Calculated properties

HSE predicts that C replacing N in boron nitride (BN) [F-43m] has a distance between C and its nearest neighbor B in the 0 charge state of 1.55 Å and an off-center distance of the C dopant, charge state 0 of 0.06 Å.